Calculated properties

[r²SCAN] a-InGaZnO4 cooled at a rate of 3 × 10¹² K/s, Ga atom (with a share of the trapped electrons; neighbours O at 1.84, 1.89 and 1.99 Å; nearest metal In at 2.81 Å; 1.64 Å from the defect) at an O vacancy (charge 0; the missing O was bonded to 2 In and 1 Ga; nearest metals Ga at 1.6 Å, In at 1.8 Å, In at 2.4 Å, Ga at 3.3 Å and Zn at 3.4 Å) (remark: not checked against measurements; a learned potential made the glass; with the core hole its sign may differ): initial-state Ga 1s core-level binding energy shift relative to the Ga average in the defect-free film = 0.11 eV, change in the atom's initial-state Ga 1s binding energy on introducing the defect = 0.15 eV